Computed values

## ordered Sr₀.₅Ca₀.₅Ta₁.₅Nb₀.₅Si₄O₁₄ in #1
DD-RSH-CAM with spin-orbit coupling results
calculated energy band gap: 7.44 eV

## ordered Cd₀.₅Zn₀.₅CN₂ in #24
HSE06 results
calculated energy band gap: 4.11 eV